Q: What does r²SCAN+rVV10 with HSE06 band edges give for a ZrSiO4(100)/YPO4(100) junction?
A: The valence band step from YPO4 to ZrSiO4 is 0.0690 eV and the conduction band step from YPO4 to ZrSiO4 is -1.31 eV.

Task: estimate the r²SCAN+rVV10 result for V(110) on TiO2-ended SrTiO3(001) (cubic perovskite structure) (remark: this method failed a lab check: a work of adhesion's change between two substrates).
Answer: work of separation W_sep 3.05 J/m^2, adhesion work (no more than twice the surface energy of the metal) 3.05 J/m^2 and Young–Dupré contact angle 87.5 degrees

Task: estimate the r²SCAN+rVV10 with HSE06 band edges result for a RbTmO2(0001)/BAs(111)B junction (remark: 4f levels left out).
Answer: valence band step from BAs to RbTmO2 -0.969 eV and conduction band step from BAs to RbTmO2 2.39 eV

Q: What does r²SCAN+rVV10 with HSE06 band edges give for a MgO(100)/PbSe(100) junction?
A: The valence band step from PbSe to MgO is -1.87 eV and the conduction band step from PbSe to MgO is 4.51 eV.

Q: What does r2SCAN give for orthorhombic In3Sr7O2 in No. 65?
A: The E_form is -1.31 eV per atom.

Q: What does r²SCAN+rVV10 give for Fm-3m TaN(100) on P63/mmc BN(0001)?
A: The d_min (film–substrate) is 2.77 Å and the interface dipole is 0.979 eV.

Task: estimate the r²SCAN+rVV10 with HSE06 band edges result for Fm-3m PrH2(110) on P63mc GaN(11-20) (remark: this method failed a lab check: a barrier's change between two metals on one substrate; 4f levels left out).
Answer: n-type SBH 0.828 eV and p-type SBH 2.37 eV

Task: estimate the r²SCAN+rVV10 with HSE06 band edges result for a BiGaO3(010)/Zn2PN3(100) junction.
Answer: valence band step from Zn2PN3 to BiGaO3 -0.975 eV and conduction band step from Zn2PN3 to BiGaO3 -2.25 eV

Q: What does r²SCAN+rVV10 with HSE06 band edges give for a GaAs(100)/RbTmO2(0001) junction (remark: 4f levels left out)?
A: The valence band step from RbTmO2 to GaAs is -0.413 eV and the conduction band step from RbTmO2 to GaAs is -4.22 eV.

Q: What does r2SCAN give for hexagonal AlRe6Zr6Si5 in No. 189?
A: The bulk modulus is 213 GPa.

Task: estimate the r²SCAN+rVV10 result for Fm-3m Ni(110) on F-43m CdSe(110).
Answer: d_min (film–substrate) 2.39 Å and interface dipole -0.184 eV

Task: estimate the r²SCAN with HSE06 band edges result for AuCo on a-HfO2 (remark: a learned potential made the glass; doubtful).
Answer: p-type SBH 3.23 eV